Computed values

Calculations on a Si atom (bonded to 1 H at 1.46 Å and 3 O at 1.63 to 1.65 Å; bonded to the added H; 1.9 Å into the amorphous SiO2 from the interface) at a regular Si-Si bond with added H (charge -1; 0.5 Å into the Si from the interface) in a stack of model structure 3 for the SiO2-on-Si(001) system with PBEsol ΔSCF on HSE06 geometries (remark: atoms' shifts narrowly missed their lab check; one small model of the interface; the passivant doesn't stay bonded at the defect; the named bond stays whole, and another breaks; the frozen core made Si's shifts 12% too large in test molecules) yield an EB(Si 2p, with defect) − EB(Si 2p, same atom without defect) of -0.45 eV, an initial-state part of the defect-induced Si 2p BE shift (same atom, with vs. without the defect) of -0.86 eV and a contribution of final-state screening to the silicon 2p XPS shift compared with the same atom without the defect of 0.41 eV.